Computed values

r2SCAN meta-GGA predicts that CsTl<sub>2</sub>LuF<sub>6</sub> [#146] has a formation energy per atom of -3.10 eV per atom. r²SCAN+rVV10 predicts that MnAlSi [#129] has a maximum atomic magnetic moment μ<sub>max</sub> of 2.18 μB, a μ<sub>0M</sub> of 0.59 T, a modulus of the electron spin polarization P(E<sub>F</sub>) of 26 % and an energy by which FM order is favored over the best competing order of 20 meV per magnetic atom. PBE0 gives LiFeCr<sub>2</sub>O<sub>8</sub> [#81] an atomic volume of 21.4 Å^3/atom. DFT (PBE) gives Tb3V2B10 [P6/mmm] a ρ<sub>calc</sub> of 7.44 g/cc, an energy above the convex hull of competing phases of 54 meV/atom and an electronic density of states at the Fermi level N(E<sub>F</sub>) of 0.20 per eV per atom. r2SCAN meta-GGA predicts that NaAcF4 [P3] has a compression modulus of 56 GPa. r2SCAN meta-GGA gives KNaSe [#62] a compression modulus of 24 GPa. r2SCAN meta-GGA predicts that Ni2In-type MnNiGa has a maximum atomic magnetic moment μ<sub>max</sub> of 3.76 μB, a μ<sub>0M</sub> of 1.19 T, a modulus of the electron spin polarization P(E<sub>F</sub>) of 3 % and an energy by which FM order is favored over the best competing order of 77 meV per magnetic atom. r2SCAN meta-GGA gives RbKVO<sub>3</sub> [#63] an atomic volume of 17.1 Å^3/atom. r2SCAN meta-GGA gives Lu<sub>3</sub>Ta<sub>2</sub>N<sub>6</sub> [#139] a modulus of rigidity of 71.8 GPa and a modulus of elasticity of 193 GPa. r2SCAN meta-GGA gives MgCoNi2B2 [P62] a modulus of rigidity of 97 GPa and a modulus of elasticity of 252 GPa. r2SCAN meta-GGA predicts that Sr<sub>2</sub>RuTcO<sub>6</sub> [#63] has a maximum altermagnetic spin splitting of 0.07 eV, an average altermagnetic spin splitting of 0.013 eV and an E(lowest non-altermagnetic order) − E(lowest altermagnetic order) of 27.1 meV per magnetic atom. r²SCAN+rVV10 predicts that Cs<sub>2</sub>SiTe<sub>3</sub> [#12] has a magnetic moment per atom of 0.00 μ_B/atom. r²SCAN+U fit to orders gives rubidium tetrachloromanganate(II) (Rb<sub>2</sub>MnCl<sub>4</sub>) [#139] a magnon bandwidth W from a fit to the energies of magnetic configurations of 11 meV, a paramagnetic Curie temperature θ<sub>p</sub> by total-energy mapping of magnetic orders of -119 K, a magnon velocity v<sub>m</sub> by energy-mapping analysis of 6.1 km s⁻¹ and a mean-field Néel temperature T_N from energy mapping of 109 K. r2SCAN meta-GGA predicts that K<sub>2</sub>Pt<sub>4</sub>Zn<sub>3</sub> [#72] has a calculated E<sub>gap</sub> of 0.00 eV. r²SCAN+rVV10 gives OsOCl<sub>2</sub> [#71] a formation energy per atom of -0.89 eV per atom. DFT (PBE) gives 4H-barium rhodate a formation energy per atom of -1.62 eV per atom. r²SCAN0 gives fluorite-type strontium chloride [#225] a calculated direct band gap of 7.82 eV and a ρ<sub>calc</sub> of 3.10 g/cc. Experiment gives it a band gap of 7.5 eV and a density of 3.052 g/cm³ (fluorite, 300 K, X-ray density). r²SCAN+U predicts that KSrCoF6 [P-1] has a maximum atomic magnetic moment μ<sub>max</sub> of 3.14 μB, a μ<sub>0M</sub> of 0.00 T and an energy by which FM order is favored over the best competing order of -1 meV per magnetic atom. r²SCAN+D4 gives (H<sub>3</sub>O)Cl<sub>3</sub>·H<sub>2</sub>O [#11] an atomic volume of 14.5 Å^3/atom. HSE06 hybrid DFT predicts that vacancy-ordered double perovskite rubidium hexaiodostannate [#128] has a calculated E<sub>gap</sub> of 1.36 eV. r2SCAN meta-GGA gives NiWN2 [P63/mmc] a maximum atomic magnetic moment μ<sub>max</sub> of 1.51 μB and an energy by which FM order is favored over the best competing order of -32 meV per magnetic atom. r2SCAN meta-GGA predicts that Mg<sub>5</sub>(OH)<sub>10</sub>·18H<sub>2</sub>O [#1] has a calculated E<sub>gap</sub> of 4.56 eV. HSE06 hybrid DFT predicts that PZT 50/50 (Pb<sub>2</sub>ZrTiO<sub>6</sub>) [#99] has a formation energy per atom of -2.45 eV per atom. DFT (PBE) gives ZnMoO4 [P63mc] a formation energy per atom of -1.85 eV per atom. Experimentally, ZnMoO4 (P-1) has a formation enthalpy of -1139.7 kJ/mol. r²SCAN+U predicts that Cs<sub>2</sub>ZnMnF<sub>6</sub> [#123] has a ρ<sub>calc</sub> of 5.32 g/cc and an energy above the convex hull of competing phases of 23 meV/atom. HSE06 hybrid DFT gives Sr4P2Te [R-3m] a calculated E<sub>gap</sub> of 2.36 eV. r²SCAN+rVV10 predicts that BaCrAs [#129] has a maximum atomic magnetic moment μ<sub>max</sub> of 3.71 μB, a μ<sub>0M</sub> of 0.00 T, a modulus of the electron spin polarization P(E<sub>F</sub>) of 0.0 % and an energy by which FM order is favored over the best competing order of -363 meV per magnetic atom. HSE06 hybrid DFT predicts that WCdSr2O6 [R-3] has a calculated E<sub>gap</sub> of 4.76 eV. r2SCAN meta-GGA predicts that orthorhombic perovskite SrTcO<sub>3</sub> [#62] has an atomic volume of 12.4 Å^3/atom. TASK predicts that B8 barium monoxide has a calculated min. direct gap minus E<sub>g</sub> (TASK mGGA) of 0.04 eV. r2SCAN meta-GGA gives Heusler YAu<sub>2</sub>In [#225] a ρ<sub>calc</sub> of 11.82 g/cc, an energy above the convex hull of competing phases of -20 meV/atom, a cohesive energy of 4.12 eV per atom and an electronic density of states at the Fermi level N(E<sub>F</sub>) of 0.39 per eV per atom. HSE06 hybrid DFT predicts that cubic perovskite cesium calcium chloride [#221] has a calculated direct band gap of 7.07 eV.